Computed values

crystal & symmetry & case & method & remark & ⁶⁹Ga isotropic hyperfine coupling [MHz] & ⁶⁹Ga anisotropic hyperfine parameter b (A∥ = a + 2b) [MHz] \\
\hline
beta-Ga2O3 & C2/m & Rh on Ga's site, charge +1, spin 1/2, on the Ga site with 6 O at a mean 2.00 Å, about Cs symmetry, nucleus: Ga with 4 O at 1.82 to 1.90 Å, 3.34 Å from the atom with the most spin & DD-PBE0 on HSE06 geometries & the isotropic part lacks core polarization & 16.2 & 2.72 \\
wurtzite GaN & - & Si$_{Ga}$-Mn$_{Ga}$, charge +1, spin 2, about Cs symmetry, nucleus: Ga with 4 N at 1.94 to 1.95 Å, 3.2 Å from the atom with the most spin, mean of 2 alike & PBEsol on HSE06 geometries & the isotropic part lacks core polarization & 20.7 & 1.53 \\